Computed values

When Pd$_8$InSn$_2$ in C2/m, monoclinic (on the lattice of Au8InSn2) is calculated with rev-vdW-DF2, the N(E) within ~0.4 eV of E$_F$ is 0.488 states/eV per atom.
When Sm$_2$MnIr$_2$ in C2/m, monoclinic is calculated with GGA-PBEsol, the N(E) within ~0.4 eV of E$_F$ is 3.483 states/eV per atom, the spin polarization near the Fermi level is 81.50 % and the largest local magnetic moment (spin contribution) is 5.481 μB.
When Co$_8$TiMn$_3$Ga$_4$ in Pm$\bar{3}$m, cubic is calculated with GGA-PBEsol, the N(E) within ~0.4 eV of E$_F$ is 0.592 states/eV per atom, the spin polarization near the Fermi level is 61.04 %, the shear modulus (VRH average) is 88.00 GPa, the VRH Young's modulus is 232.2 GPa, the second-order elastic constant C$_{11}$ is 265.8 GPa and the second-order elastic constant C$_{12}$ is 188.7 GPa.
When LaHBrI in P3m1 (on the lattice of LuHBrI) is calculated with r²SCAN+D3(BJ), the calculated band-gap energy is 2.7 eV.
When Nb$_4$Cu$_3$ in P6/mmm, hexagonal is calculated with GGA-PBEsol, the N(E) within ~0.2 eV of E$_F$ is 0.896 states/eV per atom, the shear modulus (VRH average) is 74.87 GPa, the VRH Young's modulus is 198.2 GPa, the second-order elastic constant C$_{11}$ is 284.1 GPa, the second-order elastic constant C$_{12}$ is 167.4 GPa and the second-order elastic constant C$_{13}$ is 102.9 GPa.
When La$_2$CoRu$_2$Ni in C2/m, monoclinic (on the lattice of La2IrRu2Ni) is calculated with r²SCAN, the N(E) within ~0.2 eV of E$_F$ is 0.723 states/eV per atom, the spin polarization near the Fermi level is -31.89 % and the largest local magnetic moment (spin contribution) is 1.565 μB.
We ran r²SCAN on VW$_3$O$_8$ in Immm, orthorhombic and found that its unit-cell parameter a is 5.542 Å, its lattice parameter b is 6.853 Å, its lattice parameter c is 6.862 Å, its crystal density is 9.308 g/cm3 and its average nearest-neighbor distance ⟨d$_{NN}$⟩ is 1.958 Å.
We ran r²SCAN on CoZn in Pmmn, orthorhombic (on the lattice of PdZn) and found that its net magnetic moment μ is 0.8 μ_B/atom.
When Ir3RuO8 in Immm (+1% uniaxial strain along [100]) is calculated with GGA-PBEsol, the N(E) within ~0.4 eV of E$_F$ is 0.466 states/eV per atom, the strain energy is 1.654 meV/atom and the σ$_{uniaxial}$ (tensile > 0) is 5.101 GPa.
We ran optB88-vdW on Cu$_4$CdHgBr$_8$ in Amm2, orthorhombic and found that its hole effective mass m$_h$* harmonically averaged over directions is 0.652 mₑ.
When Au$_5$In in R32, rhombohedral is calculated with HSE, the N(E) within ~0.2 eV of E$_F$ is 0.270 states/eV per atom.
When CaMnPH in P63mc is calculated with r²SCAN (remark: not the ground state; doubtful: it relaxed to a cell whose proportions differ from the given one's by over 8%), the N(E) within ~0.2 eV of E$_F$ is 0.210 states/eV per atom, the spin polarization near the Fermi level is -80.00 % and the largest local magnetic moment (spin contribution) is 4.275 μB.